amorphous InGaZnO4 of low density (5.24 g/cm³), Ga atom (bonded to 4 O at 1.81 to 1.85 Å) (the higher in coupling of 2 such), defect-free, quenched sample 8 by HSE06 on r²SCAN geometries (remark: such values missed their lab check; a learned potential made the glass) → ⁷¹Ga NMR quadrupolar coupling parameter C_Q 13.3 MHz
wurtzite GaN with Lu on 8.33% of the cation sites, (0001) film at +3% biaxial strain, one quasi-random Ga44Lu4N48 cell, lowest unconstrained path found for polarization reversal in 48 formula units by PBEsol (remark: not checked against measurements) → polarisation switching barrier 86.3 meV per formula unit
Pca2₁ HfO2, (001) film at -1% biaxial strain by LDA (remark: not checked against measurements) → lattice parameter a 5.131 angstrom, b-axis lattice parameter 4.928 angstrom, c-axis length 5.032 angstrom
aqueous cleavage of the Si-O bond of SiH3-OSiH3 (a cluster model of hydrogen silsesquioxane) by water (helped by H3PO4), 3 further explicit waters, etchant at 1 mol/L, direct path with no adduct by ωB97M-V/C-PCM//B3LYP-D4 (remark: this method missed its lab check; the change with temperature is unreliable) → log10 of the Eyring rate constant per bond (s⁻¹) at 80 °C and 1 M etchant -1.2, log10 of the Eyring rate constant per bond (s⁻¹) at 160 °C and 1 M etchant -0.3
polar orthorhombic (Pca21) ZrO2 with Mg on 3.12% of the cation sites and compensating vacancies on 1.56% of the O sites, (111) film at -3% biaxial strain, one quasi-random Zr31MgO63 cell by LDA (remark: not checked against measurements) → lattice parameter a 5.139 angstrom, b-axis lattice parameter 4.974 angstrom, c-axis length 4.995 angstrom
amorphous phase of In-Ga-Zn-O with 2:1:2 cation stoichiometry, O atom (bonded to 1 In, 1 Ga and 2 Zn at 1.87 to 2.16 Å), defect-free, quenched sample 2 by r2SCAN (remark: such values missed their lab check; a learned potential made the glass; the sign means little, as η is near 1) → ¹⁷O quadrupole coupling C_Q (eQV_zz/h) 2.53 MHz, electric-field-gradient (EFG) asymmetry η 0.96
Ti adlayer on the Al-terminated Al3Ti(110) surface, 1.4 nm² cell by r²SCAN+rVV10//rev-vdW-DF2 (remark: not checked against measurements; lies above a mixture of thinner and denser layers in rev-vdW-DF2; may include the slab's own magnetism) → average formation energy per adsorbate at a coverage of 5.7 nm⁻², relative to bulk Ti 0.37 eV, average formation energy per adsorbate at a coverage of 8.6 nm⁻², relative to bulk Ti 0.34 eV
amorphous phase of In-Ga-Zn-O with 2:1:3 cation stoichiometry, Zn atom (bonded to 4 O; 3.68 Å from the defect) at interstitial H (charge -1; as a hydroxyl; nearest metals Zn at 2.4 Å, Zn at 2.5 Å, In at 2.6 Å, In at 2.6 Å and In at 2.7 Å) by HSE06 on r²SCAN geometries (remark: such values missed their lab check; a learned potential made the glass; metals trap two of the electrons, and in HSE06 such forms are almost never as stable as charge +1; includes a lasting rearrangement of the glass) → ⁶⁷Zn quadrupole coupling C_Q (eQV_zz/h) 15.6 MHz
amorphous Si3N4 with 4.3 NH2 and 4.3 NH per 100 Å² of surface, reaction N-H* + Ru(EtCp)(dmpd) → N-Ru(dmpd)* + EtCpH (Ru(EtCp)(dmpd) = (2,4-dimethylpentadienyl)(ethylcyclopentadienyl)ruthenium) at a full inhibitor layer of butanal (bound by butanal → C4H8O*; 0.9 per nm²), 1.16 nm² cell by rev-vdW-DF2//r²SCAN+rVV10 (remark: not checked against measurements; its edge-sharing tetrahedra may be unusually reactive; one patch of a glass that a learned potential made; the slab has a lower form) → ΔE_TS (vs. separated reactants) 1.16 eV, change in transition-state energy on inhibition, inhibited minus uninhibited, most favourable site on each surface -0.01 eV, ΔE_r for forming the adsorbed products from the non-interacting reactants 0.51 eV, overall reaction energy, separated reactants to separated products 1.88 eV
a-SiO2 (4.1 OH/nm²), reaction OH* + Si(OH)(OtBu)3 → C12H27O4Si* + H2O (Si(OH)(OtBu)3 = tris(tert-butoxy)(hydroxy)silane), 1.45 nm² cell by HSE06-D3(BJ)//r²SCAN+rVV10 (remark: r2SCAN+rVV10 missed its lab check on barriers; one patch of a glass that a learned potential made; the slab has a lower form) → activation energy E_a referenced to the adsorbed state 1.56 eV, ΔE_TS (vs. separated reactants) -0.07 eV
diamond cubic Si [Fd-3m], Bi on Si's site next to interstitial H, charge 0, C3v symmetry by HSE06 at r²SCAN's lattice → H–Si bond length at the defect (64-site supercell, single k-point) 1.541 angstrom
CH3CHCH2(ads) → CH2CHCH2(ads) + H(ads) on CoAl(110) with mixed Al/Co termination by harmonic transition-state theory on optB88-vdW//rev-vdW-DF2 (remark: the same calculation in rev-vdW-DF2 missed its lab check on barriers) → lg(k_fwd/s⁻¹) at 200 °C 8.0, lg(k_fwd/s⁻¹) at 300 °C 8.9, lg(k_fwd/s⁻¹) at 400 °C 9.6, log10 k_b (s⁻¹ per site, unit coverages) at 300 °C 5.9, reactive sticking coefficient at 300 °C (log10) 0.0
gas-phase dissociative ionization e⁻ + ZnEt(OSiH3) → Zn(OSiH3) + C2H5⁺ + 2 e⁻ by B2GP-PLYP-D3(BJ)//ωB97X-D3(BJ) (remark: not checked against measurements) → minimum energy thermochemically required for the reaction at 0 K 11.04 eV
WF6 adsorbed on hydroxylated wurtzite ZnO(0001) with 5.6 bridging OH per nm², coverage 0.92 per nm², intact by ωB97M-V//r²SCAN+rVV10 (remark: not checked against measurements; the slab has an unscreened polarization field; a bond of the surface opens) → energy of adsorption, negative when adsorption is favorable -3.18 eV
wurtzite GaN co-doped with Ca (25% of cation sites) and Ti (25% of cation sites), stress-free, one quasi-random Ga24Ca12Ti12N48 cell by HSE06 (remark: not checked against measurements) → lattice parameter a 3.373 angstrom, c-axis length 5.255 angstrom
gaseous Ir(thd)(CO), name: carbonyl(2,2,6,6-tetramethyl-3,5-heptanedionato)iridium by ωB97M-V//ωB97X-D3(BJ) (remark: not checked against measurements) → IP_vert 7.36 eV, adiabatic ionisation energy 7.19 eV, vertical electron affinity 1.04 eV, adiabatic EA 1.63 eV, vertical detachment energy (VDE) of the anion 2.25 eV